Calculated properties

an extra Cu atom in amorphous MgAl2O4, charge -1, mean over cells' lowest sites by r2SCAN (remark: a learned potential made the glass) => Bader effective charge of Cu, positive for electron loss -0.62 e, net spin magnetization 0 μB
(0001) surface of β-Si3N4 terminated by NH2 (6.0 nm⁻²) and NH (6.0 nm⁻²), etch step (*N)2(*NH)HfF + H2O(g) → (*N)2HfF(OH)···*NH2 (H2O adding across the Hf-N back bond (to *NH); Hf in place of the reacting Si atom; the site also has a dative bond to *NH), 1.50 nm² cell by r²SCAN+rVV10 => Δμz per cell (surface with adsorbed products − initial surface, z pointing out of the surface) -0.04 e Å
SH on Te's site in free-standing monolayer 2H-MoTe2 by dielectric-dependent range-separated hybrid r²SCAN (remark: such values missed their lab check) => charge-state transition level (+1/0) referenced to the VBM 1.07 eV, charge-state transition level (+1/0) under the CBM 0.83 eV, (+1/0) charge transition level relative to the vacuum level -4.33 eV, charge-state transition level (0/−1) referenced to the VBM 1.62 eV, charge-state transition level (0/−1) under the CBM 0.28 eV, (0/-1) charge transition level relative to the vacuum level -3.78 eV
gaseous methylhydrazine (MeNHNH2), C atom (bonded to 3 H and N), isolated molecule by HSE06 ΔSCF on r²SCAN+rVV10 geometries => carbon 1s ionisation energy referred to the vacuum level and calibrated against one measured line 291.61 eV, C 1s binding energy shift relative to C bonded to 4 H in gas-phase CH4 0.77 eV
a-SiOCN containing 11 at.% H (Si40O40N18C10H14 cell), one Xe atom, at one cell's lowest site, centred 3.18 Å from the nearest atom of the undisturbed glass, closest contact Xe to H 3.20 Å by rev-vdW-DF2 on r²SCAN+rVV10 geometries (remark: not checked against measurements; the glass is a bond-switching model) => solution energy (relative to the free gas, negative if bound) -0.46 eV
Hf adatom on free-standing 1L 1H-MoSe2 with one V_Mo point defect by r²SCAN+rVV10 (remark: this method missed its lab check) => E_bind at the most favourable binding site, free-atom reference, positive when bound 13.40 eV, transition-state energy for penetration relative to the free atom -6.69 eV, E_f at the lowest-energy site (μ_Hf = bulk Hf) -6.71 eV, transition-state energy for passing through the sheet, relative to bulk Hf 0.00 eV, energy at the most stable site relative to an adatom on the pristine sheet -11.08 eV, energy of the penetration transition state referenced to the adatom on the pristine sheet -4.37 eV
gas-phase dissociation TiCl2(NMe2) → TiCl2 + NMe2 by r²SCAN-D4//ωB97X-D3(BJ) (remark: not checked against measurements) => D_0 3.50 eV
amorphous In-Ga-Zn-O (In:Ga:Zn = 2:1:2), O atom (bonded to 1 In, 1 Ga and 2 Zn; to 1 Ga and 2 Zn without the defect; 2.54 Å from the defect) at interstitial H (charge -1; as H on metal; nearest metals Zn at 1.6 Å, Zn at 1.7 Å, Ga at 2.8 Å, Zn at 3.3 Å and Ga at 3.3 Å) by HSE06 on r²SCAN geometries (remark: such values missed their lab check; a learned potential made the glass; usually not the lowest form at this charge) => ¹⁷O NMR quadrupolar coupling parameter C_Q -3.26 MHz
glassy SiO_x at x = 1.5 (Si44O66 structural model), reaction Si-Si + HF → Si-F + H-Si of one molecule with one Si-Si bond, at one 2.33 Å bond picked as typical, with the attacked Si bonded to 1 O and 3 Si, and the leaving Si to 3 O and 1 Si at angles of 105°, 110° and 115° to the bond by rev-vdW-DF2 on r²SCAN+rVV10 geometries (remark: barely checked against measurements; the glass is a bond-switching model; other bonds change too; probably about 0.2 eV too low, to judge by coupled cluster on molecules) => reaction barrier measured from the free molecule and the empty glass 1.19 eV, activation energy Ea from the lowest-energy pre-reaction state at the bond 1.12 eV
bare Ru(0001), tetrakis(dimethylamido)hafnium adsorbed on a full inhibitor layer of aniline (bound by aniline → C6H6N* + ½ H2; 1.9 per nm²), less one molecule per cell,, 1.57 nm² cell, gas at 10 Pa by transition-state theory on optB88-vdW//r²SCAN+rVV10 (remark: not checked against measurements; with estimated vibrations) => log10 of the equilibrium fractional coverage by the intact molecule at 250 °C, ignoring reactions 0.0
interstitial Ru impurity in hydrogenated silicon nitride dielectric (amorphous SiN:H, [H] = 20 at.%), charge +1, mean over cells' lowest sites by r2SCAN (remark: this method missed its lab check; the glass is a bond-switching model) => dNN of Ru 1.59 angstrom
the reaction CH2C(O)CHCO* + O* → CHC(O)CHCO* + OH* on Co(0001) by optB88-vdW//rev-vdW-DF2 (remark: not checked against measurements) => ΔE_rxn (species adsorbed separately) 0.65 eV